Within r2SCAN+rVV10, a single H atom on a freestanding 1H-MoS₂ monolayer with one S vacancy in the top surface (landing position, incidence from above) is found to have a height above the sheet's mid-plane of 0.93 Å, a Bader charge of H of -0.40 e, a magnetic moment in the PAW sphere of H of 0.01 μB, a shortest distance from the guest H to the sheet's Mo of 2.00 Å, a largest displacement of an atom of the sheet of 0.08 Å and a net spin moment of 1 μB.

Within HSE06 on r2SCAN geometries, AlN (space group P63mc) doped with 3.0×10²¹ cm⁻³ Se (6.25% of the N sublattice) (neutral dopants in a periodic supercell, undoped r2SCAN lattice parameters, without SOC) (remark: not checked against measurements; the structure may be peculiar to so small a cell) is found to have a magnetic moment per dopant of 1 μB, a magnetic moment on Se of 0.00 μB and a magnetic moment on Se's neighbors of 0.23 μB.

Within DFT-r2SCAN, monolayer Al₂SSe₂ in the α-In₂Se₃ structure with atomic sequence S–Al–Se–Al–Se from bottom to top (E(AbCaB) − E(polar, fourfold metal below), AbCaB with sixfold metals and centred middle anion on its own relaxed lattice) (remark: not checked against measurements) is found to have an energy relative to the polar form of 206.61 meV per 5-atom cell.

Within TASK, a regular Si-Si bond with added H and F near the interface of SiO2 on Si(001) (model 3) (1.6 Å into the Si from interface 1) (remark: one site in one model; one charge is only metastable; the passivant doesn't stay bonded at the defect; the defect moves or rebonds away from this site; its depth differs with its charge; the same calculation in HSE06 missed its lab check) is found to have a transition level above valence band of Si (+2/+1) of -1.30 eV.